According to DFT (r2SCAN), SrCeS2F (space group P4/nmm, No. 129) has an enthalpy of formation of -2.9 eV atom⁻¹.
At the DFT (r2SCAN) level, CaIrSi2 (space group Cmcm, No. 63) shows an elastic constant C11 of 158 GPa, an elastic constant C12 of 83.9 GPa, an elastic constant C13 of 68.4 GPa, an elastic constant C22 of 222 GPa, an elastic constant C23 of 115 GPa and an elastic constant C33 of 159 GPa.
According to r²SCAN+rVV10, K2Na2HgSb2 (space group R-3m, No. 166) has an average volume per atom of 39 Å3/atom.
At the r²SCAN+rVV10 shifted to the HSE06 gap level, IrPSeS3 (space group C2/m, No. 12) shows a n(589 nm, E ⊥ ab) of 2.61, an index of refraction for b-polarized light (589 nm) of 3.33 and a refractive index at 589 nm for light polarized along a of 3.47.
At the r²SCAN+rVV10 level, Rb2InBr5 (space group I4mm, No. 107) shows an in-plane (ab) electron effective mass of 0.44 m0 and an effective mass of electrons along the crystallographic c axis of 0.69 m0.
According to r²SCAN+U, SrLaMnTaO6 (space group Pc) has an average Bader charge of Sr of 1.62 e, an average Bader charge of La of 2.16 e, an average Bader charge of Mn of 1.54 e, an average Bader charge of Ta of 2.96 e and an average Bader charge of O of -1.38 e.
According to DFT (r2SCAN), ScWN3 (space group R3c, No. 161) has a V_zz(N) of -1.82 ×10²¹ V/m², a N quadrupolar asymmetry parameter η_Q of 0.41, a size of the N NMR quadrupolar coupling C_Q of 0.902 MHz and a N NQR frequency ν_NQR (highest line) of 0.769 MHz.
According to DFT (r2SCAN), K2S3O6 (space group Pnma) has an elastic constant C11 of 46.8 GPa, an elastic constant C12 of 12.6 GPa, an elastic constant C13 of 12.3 GPa, an elastic constant C22 of 34.1 GPa, an elastic constant C23 of 12.1 GPa and an elastic constant C33 of 21.9 GPa.
At the DFT (r2SCAN) level, Pt5AuP (space group P4/mmm, No. 123) (remark: metallic, and in good metals electrons carry most of the heat) shows a Pugh's ratio B/G of 4.48, a longitudinal wave velocity of 4.04 km/s, a v_t of 1.68 km/s, a mean sound velocity v_m of 1.90 km/s, a T_D of 226 K and a κ_L,min of 0.66 W m⁻¹ K⁻¹.
According to DFT (r2SCAN), MgNi2In2 (space group P2_1/m, No. 11) has a free-carrier plasma energy without interband screening of 4.66 eV, a minimum unscreened plasma energy over polarizations of 4.04 eV, an energy of the lowest plasmon mode of 12.70 eV, a fraction of incident sunlight absorbed by an opaque specimen of 44 %, a T_lum (film thickness 10 nm) of 29 % and a spectral width of the indefinite-permittivity range of 0.00 eV.
According to r²SCAN+rVV10, SnO (space group Cmce, No. 64) has a m_dh* of 1.4 m0, an effective density of states in the valence band at 300 K of 4.1e+19 cm⁻³ and a ΔE(VB1–VB2) of 1.24 eV.
According to DFT (r2SCAN), RbNa2SbF6 (space group R3) has an average electron effective mass of 0.97 m0.
At the DFT (r2SCAN) level, Zr4InC2Bi (space group P-6m2, No. 187) shows a V_zz(In) of -29.3 ×10²¹ V/m², an In quadrupolar asymmetry parameter η_Q of 0.00, a size of the In NMR quadrupolar coupling C_Q of 548 MHz, an In NQR frequency ν_NQR (highest line) of 91.3 MHz, a V_zz(C) of 0.16 ×10²¹ V/m² and a C quadrupolar asymmetry parameter η_Q of 0.00.
At the r²SCAN+U level, Ag2NiMnO4 (space group P2/m, No. 10) shows a shear modulus of 44.2 GPa, a modulus of elasticity in tension of 121 GPa, a ν of 0.37, a mass per unit volume of 6.93 g/cm³, a B of 147 GPa and a universal anisotropy of 6.4.
According to hybrid DFT (HSE06), CoGaF5 (space group C2/c) has a calculated band gap of 5.1 eV.
According to DFT (r2SCAN), La2W2C3 (space group C2/m) has a free-carrier plasma energy without interband screening of 3.19 eV, a minimum unscreened plasma energy over polarizations of 2.61 eV, an energy of the lowest plasmon mode of 15.44 eV, a plasmonic quality factor −ε_1/ε_2 at 633 nm of 0.12, a fraction of incident sunlight absorbed by an opaque specimen of 48 % and a T_lum (film thickness 10 nm) of 35 %.
At the r²SCAN+U+rVV10 level, Cs2RbCrCl6 (space group Fm-3m) shows an enthalpy of formation of -2.0 eV atom⁻¹.
At the r²SCAN+rVV10 level, C14H8O3 (space group P2_12_12, No. 18) shows a C 2p PDOS per atom integrated over occupied states of 2.7, a DOS-weighted average of E − E_VBM over occupied C 2p states of -4.63 eV, a H 1s PDOS per atom integrated over occupied states of 0.7, a DOS-weighted average of E − E_VBM over occupied H 1s states of -5.41 eV, an O 2p PDOS per atom integrated over occupied states of 4.3 and a DOS-weighted average of E − E_VBM over occupied O 2p states of -3.85 eV.
According to DFT (r2SCAN), La4UN5 (space group I4, No. 79) has a DOS at E_F with SOC of 0.39 per eV per atom.
According to r²SCAN+rVV10, Ba2PtAuN (space group P4/mmm) has an average Bader volume per Ba atom of 25.5 Å³, an average Bader volume per Pt atom of 26.6 Å³, an average Bader volume per Au atom of 34.6 Å³ and an average Bader volume per N atom of 12.3 Å³.
At the hybrid DFT (HSE06) level, BaZnSiO4 (space group P63) shows a calculated minimum direct energy gap of 5.51 eV and a calculated band gap with SOC of 5.46 eV.
At the DFT (r2SCAN) level, Sr2MgAl (space group P4/mmm, No. 123) shows a free-carrier plasma energy without interband screening of 4.13 eV, a minimum unscreened plasma energy over polarizations of 3.57 eV, an energy of the lowest plasmon mode of 9.84 eV, a plasmonic quality factor −ε_1/ε_2 at 633 nm of 0.56, a fraction of incident sunlight absorbed by an opaque specimen of 35 % and a T_lum (film thickness 10 nm) of 37 %.
At the DFT (r2SCAN) level, IrPtAg (space group P4/nmm) shows a ρλ figure of merit along the worst transport axis of 17.5 ×10⁻¹⁶ Ω m².
At the DFT (r2SCAN) level, HfRh4Zn2Ge (space group P4/mmm) shows an average Bader charge of Hf of 1.76 e, an average Bader charge of Rh of -0.73 e, an average Bader charge of Zn of 0.38 e and an average Bader charge of Ge of 0.39 e.
At the DFT (r2SCAN) level, SiO2 (space group Imma, No. 74) shows a calculated band gap of 6.2 eV. When SiO2 (phase not stated) is measured, the band gap is 9.0 eV (300 K).
At the DFT (r2SCAN) level, Ca2PdGe2 (space group C2/m, No. 12) shows an enthalpy of formation of -0.8 eV atom⁻¹.
At the DFT (r2SCAN) level, Sc2PdGe (space group P2_1/m, No. 11) shows an interband ε_2 at 3 eV of 9.6 and an interband ε_2 at 5 eV of 9.1.
At the r²SCAN+rVV10 level, BaPdBi2 (space group Cmcm) shows a color coordinate L* of 73, a CIE a* of 4, a yellowness (b*) of 4 and a colour coordinate C* (CIELAB) of 6.
At the r²SCAN+rVV10 shifted to the HSE06 gap level, SrAgBr6 (space group P-1, No. 2) shows a calculated absorption edge offset above E_g of 0.11 eV, a direct absorption onset at α = 10 μm⁻¹ of 1.14 eV, a 589 nm absorption coefficient due to k-conserving transitions of 22 per μm and an ideal solar cell efficiency for a 0.5 μm thick absorber with direct absorption only of 24.0 %.
According to r²SCAN+rVV10, PdS6Br2 (space group P-1) has an average volume per atom of 24 Å3/atom.
At the DFT (r2SCAN) level, MgGa2F6 (space group C2/c, No. 15) shows an enthalpy of formation of -2.9 eV atom⁻¹.
At the DFT (r2SCAN) level, Mg8In3Ga2 (space group Cmmm, No. 65) shows a reflectivity (450 nm) of 72 %, a reflectivity (550 nm) of 68 %, a reflectivity (633 nm) of 63 % and a reflectivity (650 nm) of 63 %.